First-principles data

Compound & System & Functional & Remark & Initial-state contribution to the O 1s binding energy shift from the average over O atoms in the defect-free film [eV] & Initial-state ΔBE(O 1s) vs. the same atom without the defect [eV] \\
\hline
amorphous InGaZnO4 (cooled at 3 K/ps) & O atom (bonded to 1 In, 1 Ga and 1 Zn; 3.60 Å from the defect) at interstitial H (charge -1; as H on metal; nearest metals In at 1.9 Å, In at 2.0 Å, Ga at 2.7 Å, Ga at 2.8 Å and Zn at 3.0 Å) & r²SCAN & not checked against measurements; a learned potential made the glass; usually not the lowest form at this charge; without the cell's charged background, about 0.2 eV higher per unit of positive charge; with the core hole its sign may differ & -0.15 & 0.06 \\